DFT results

crystal, space group, case, observed, functional, result
sphalerite ZnTe, -, no spin, "ZnTe (zincblende, F-43m): formation enthalpy -119.2 kJ/mol (298 K)", r2SCAN, formation energy -0.57 eV/atom
hexagonal Zr3Ti2Si3, "P63/mcm, No. 193", -, -, r2SCAN, formation energy -0.89 eV/atom
Bi2CuO4, P4/ncc, -, -, r2SCAN, strain at ultimate tensile strength (UTS) 28 %; ideal tensile strength in the [001] direction 16.5 GPa
K2HfF6, Fm-3m, -, -, HSE06, computed direct band gap 9.32 eV
tetragonal CuAlGeS4, "I-4, No. 82", -, "CuAlGeS4 (tetragonal): density 3.4 g/cm³ (calculated from lattice parameters, X-ray)", r2SCAN+rVV10, D_calc 3.50 g cm⁻³; ΔE vs. competing phases -5 meV atom⁻¹; cohesive energy of the solid 4.19 eV/atom
Na4BaSb2, R-3m, -, -, r2SCAN+rVV10, formation energy -0.76 eV/atom
trigonal HgAs2O6, "P-31m, No. 162", -, -, r2SCAN, D_calc 7.16 g cm⁻³; ΔE vs. competing phases -55 meV atom⁻¹; cohesive energy of the solid 3.72 eV/atom
triclinic CaAs2P(1 -1 0) surface, "P-1, No. 2", -, -, r2SCAN+rVV10, workfunction 4.84 eV
wurtzite-stannite Cu2MgSiSe4, -, -, -, r2SCANh, net magnetization 0.00 Bohr magnetons per atom
cubic Zr3MoN4, "Pm-3m, No. 221", -, -, r2SCAN, net magnetization 0.21 Bohr magnetons per atom
fct CoPt(2 0 1) surface, -, -, -, r2SCAN, surface formation energy 2.04 J m⁻²
orthorhombic FePt5(1 3 1) surface, "Cmmm, No. 65", -, -, r2SCAN+rVV10, workfunction 5.52 eV